Simulation summary

| Crystal | Space group | Case | Method | Remark | Result |
|---|---|---|---|---|---|
| Sr₃Ag₂Ga₇ | C2/m | neutral Ag-on-Ga antisite (Ag_{Ga}) (site 1 of 3), 36 atoms per supercell, pure elements as reference | DFT-PBEsol | - | defect formation enthalpy ΔHf 0.37 eV |
| PdAuCu₃ | C2/c | (001) surface plane, film thickness 6.5 Å | DFT-r2SCAN | - | γ_surf 1.35 J/m^2 |
| MgY₃Pd₂CuAl₂ | Amm2 | neutral vacancy on the Y sublattice (V_{Y}) (site 2 of 2), 36 atoms per supercell, pure elements as reference | DFT-r2SCAN | - | defect formation enthalpy ΔHf 3.21 eV |
| WC-type vanadium carbide | - | - | r2SCAN-L | - | magnetic moment 0.38 Bohr magnetons per atom |
| zircon-type lutetium orthovanadate | - | Zn dopant on a vanadium site (Zn_{V}), substitution level 1/6 | DFT-r2SCAN | - | substitution energy 10.82 eV |
| Pt₄Pd₇Ni | P3̄m1 | - | optB88-vdW | - | DOS within ~0.4 eV of EF 1.684 states/eV per atom; spin polarisation in the vicinity of the Fermi level -10.69 %; largest local magnetic moment (spin contribution) 0.867 μ_B |
| YbBi₂O₄I | P4/mmm | S dopant on an O site (S_{O}), substitution level 1/16 | DFT-r2SCAN | - | unit-cell parameter a 3.945 Å; lattice constant c 9.742 Å; ⟨d⟩ from the doped site to its 4 NNs 2.573 Å; atomic volume change ΔΩ/Ω0 3.091 % |
| Ga₇P₃As₂Sb₂ | Cm | neutral vacancy on the Ga sublattice (V_{Ga}) (next to 4 Sb), 42 atoms per supercell | DFT-PBEsol | - | mean outward displacement of first-shell atoms from the defect site -0.408 Å; largest host-atom relaxation distance 0.432 Å |
| barium iron tantalate | P4/mmm | S dopant on an O site (S_{O}) (next to 2 Ta), substitution level 1/24 | HSE12s | not the ground state | DOS within ~0.4 eV of EF 0.000 states/eV per atom; largest local magnetic moment (spin contribution) 4.246 μ_B |
| Mn₂CoGa | F4̄3m | Ti dopant on a Co site (Ti_{Co}), Ti doping level: 25% | AM05 | doubtful | DOS within ~0.4 eV of EF 1.036 states/eV per atom; spin polarisation in the vicinity of the Fermi level -19.75 %; net spin magnetisation per cell 26.11 μ_B; largest local magnetic moment (spin contribution) 3.122 μ_B |
| Bi₃S₄ | R3̄m | Se dopant on a S site (Se_{S}) (3-fold site), substitution level 1/16 | HISS | - | DOS within ~0.4 eV of EF 0.285 states/eV per atom |
| BaZnOS | Pca21 | neutral Ba vacancy, 32-atom cell, from the pure elements | SOGGA | doubtful: it includes the strain energy of another functional's geometry | defect formation enthalpy ΔHf 7.18 eV |
| face-centered cubic iridium | - | substitutional Y (Y_{Ir}), substitution level 1/27 | DFT-PBEsol | - | unit-cell parameter a 3.855 Å; ⟨d⟩ from the doped site to its 12 NNs 2.752 Å; atomic volume change ΔΩ/Ω0 1.938 % |
| Zn2GaNO2 | Cmc21 | (100) surface, 14.4 Å film | vdW-DF3-opt1 | doubtful: it includes the strain energy of another functional's geometry | γ_surf 1.01 J/m^2 |
| Y₅CS₅ | C2/m | (100) surface plane, film thickness 11.5 Å | DFT (LDA) | - | DOS within ~0.2 eV of EF 0.218 states/eV per atom |
| Cu₂HfSe₃ | C2/m | (110) surface plane, film thickness 7.5 Å | HLE16 | - | CBM depth below vacuum 5.24 eV |
| Sr2CoNbO6 | Fm-3m | Zn substituting for Co, 1 in 4 | DFT-r2SCAN | doubtful: the cells may be in different spin or electronic states, so their differences needn't come from the stated change | net spin magnetisation per cell 13 μ_B |
| Sr₃Pd | Cmcm | Ca dopant on a Sr site (Ca_{Sr}) (14-fold site), substitution level 1/18 | r2SCAN+SOC | doubtful: it includes the strain energy of another functional's geometry | substitution energy -0.01 eV |
| NbPdZn₂ | P4/mmm | - | PBEsol+DMFT | - | computed electronic band gap 0.00 eV |
| magnesium aluminate spinel | - | Pb dopant on a Mg site (Pb_{Mg}), substitution level 1/8 | DFT-HSE06 | doubtful: two programs disagree under PBEsol | substitution energy 6.74 eV |
| Ba₅Sr₄Mg | P4/mmm | (110) surface plane, film thickness 9.2 Å | HISS | doubtful | DOS within ~0.2 eV of EF 1.202 states/eV per atom |
| Hf₄CN | I4₁md | (110) surface plane, film thickness 8.0 Å | DFT-HSE06 | doubtful: it includes the strain energy of another functional's geometry | γ_surf 2.64 J/m^2 |
| InGa₂Te₄ | I4̄ | neutral Ga-on-In antisite (Ga_{In}), 35 atoms per supercell | DFT-PBEsol | - | mean outward displacement of first-shell atoms from the defect site -0.180 Å; largest host-atom relaxation distance 0.183 Å |
| La₂Pd₂Ge | P4/mbm | (100) surface plane, film thickness 11.3 Å | DFT-HSE06 | doubtful | workfunction 2.61 eV |
| LaAlTa₂O₈ | Cm | neutral vacancy on the Ta sublattice (V_{Ta}) (site 2 of 2), 48 atoms per supercell, pure elements as reference | SCAN | doubtful: it includes the strain energy of another functional's geometry | defect formation enthalpy ΔHf 14.52 eV |
| germanium diselenide | I4̄2d | Ag dopant on a Ge site (Ag_{Ge}), substitution level 1/10 | DFT-r2SCAN | - | substitution energy 2.88 eV |
| Y₆RuRh₅ | Cmmm | (010) surface plane, film thickness 7.2 Å | DFT-r2SCAN | - | DOS within ~0.2 eV of EF 0.629 states/eV per atom |
| ordered ZnS₀.₂Se₀.₄Te₀.₄ | I4̄m2 | - | r2SCAN+D4 | - | volume per atom 24.0 A^3/atom |
| FeZn₂ | Cmcm | - | SevenNet-l3i5 (machine-learned potential) | - | formation energy -0.05 eV/atom |
| PtPdGe₄ | R3̄m | Au dopant on a Pt site (Au_{Pt}), substitution level 1/4 | N12 | - | substitution energy 1.38 eV |
| Pt₃Ag₇ | - | (110) film, ~9 Å thick ({111} of the parent cubic lattice), outermost Ag replaced by Cu | DFT-PBEsol | doubtful | DOS within ~0.2 eV of EF 0.557 states/eV per atom |
| Y₂Cr₂C₃ | C2/m | P dopant on a C site (P_{C}) (3-fold site), substitution level 1/12 | DFT (LDA) | - | DOS within ~0.4 eV of EF 0.637 states/eV per atom |